In₂CaSiGe (C2/m) / HSE / volume 24.8 Å³/atom
GaAu₂Ti (P6₃/mmc) / r²SCAN / volume 17.4 Å³/atom
Sn₂Ge₄SiC (Fmm2), uniaxial [001] strain of +0.8% / vdW-DF2 / volume 25.0 Å³/atom
Lu3HfPd4 (Cm), -0.8% uniaxial strain along [001] / r²SCAN / volume 20.1 Å³/atom
ordered Ba₁.₅Sr₀.₅AuO₂I (Cm) / r²SCAN / volume 27.8 Å³/atom
BaAs₃ (C2/m), (001) in-plane biaxial strain of +1.6% / GGA-PBEsol / volume 27.0 Å³/atom
Gd3GaC (Pm-3m) / MACE-MPA-0 (machine-learned potential) / volume 23.6 Å³/atom
In₅Ag (P4/mmm) / GGA-PBEsol / volume 23.7 Å³/atom